AlScIn2N4 in Cm was studied in r²SCAN, where its cell volume per atom equals 11 A^3/atom.

Within PBEsol, Hf2La2O7 in #12 is found to have a directionally averaged long-wavelength refractive index of 1.934.

Cd2Sn2As2BiSb in C2 (-1.2% uniaxial strain along [100]) was studied in SevenNet-l3i5+D3(BJ) (machine-learned potential) (remark: without LO-TO splitting), where its maximum zone-center phonon frequency (no LO-TO splitting) equals 200 cm^-1.

Ba4PC in #10 was studied in MACE-MPA-0 (machine-learned potential), where its ΔHf equals -0.1 eV/atom.

Within SCAN+rVV10, NaBaAs in F-43m is found to have a theoretical energy gap of 1.3 eV.

Within HSEsol, Sn2CdMgP2As2 in #1 (+3% uniaxial strain along [100], other dimensions held) is found to have a softest optical mode frequency at q = 0 (negative if unstable) of 64.73 cm^-1.

PrSF in #129 was studied in PBEsol, where its cell length a equals 3.885 Å, its c-axis lattice parameter equals 6.879 Å, its ρ_calc equals 6.139 g/cm³ and its average nearest-neighbor distance equals 2.626 Å. When it is measured, a = 3.96 Å (PbFCl type, X-ray powder diffraction) and the density is 5.68 g/cm³ (tetragonal PbFCl type, 298 K, directly measured, not X-ray).

HP-Bi2O3 (-0.8% biaxial strain in the (10-10) plane) was studied in PBEsol (remark: without LO-TO splitting), where its maximum zone-center phonon frequency (no LO-TO splitting) equals 540 cm^-1.

Within HSE06, Zn3CaMgSe5 in #44 is found to have a theoretical energy gap of 2.6 eV.

ZnCs2SiTe4 in #121 was studied in HSE06, where its theoretical energy gap equals 2.1 eV.

Within HISS, Au4Ca4AsP3 in #42 is found to have a cell volume per atom of 21 A^3/atom.

Within r²SCAN, Zr2SiGeO8 in #119 (+2% biaxial strain in the (110) plane) is found to have a cell volume per atom of 12 A^3/atom.

Within TM, TlPS2Se2 in #5 is found to have a ΔHf of -0.2 eV/atom.

tetragonal NbYO4 was studied in r²SCAN, where its softest optical mode frequency at q = 0 (negative if unstable) equals 109.7 cm^-1, its direction-averaged optical dielectric constant equals 4.420, its directionally averaged long-wavelength refractive index equals 2.103 and its birefringence Δn (ne − no) equals -0.065.

KCsBr2 in #225 was studied in r²SCAN, where its static k value equals 9.

Within rVV10, Al2Au2Se3S in #6 (remark: without LO-TO splitting) is found to have a maximum zone-center phonon frequency (no LO-TO splitting) of 438 cm^-1.